{"compound": "C substituting for Si near the SiO2/4H-SiC interfaces on the (0001) and (000-1) faces, model 3", "system": "in 4H-SiC, 1.6 Å from C-face SiO2/4H-SiC(000-1) interface 2, site coordinated by 4 C", "method": "HISS", "remark": "one site in one model; includes a wider rearrangement of the stack; the same calculation in HSE06 missed its lab check", "disproportionation energy U_eff for 2 D^q → D^(q+1) + D^(q−1), q = -1 [eV]": -0.83}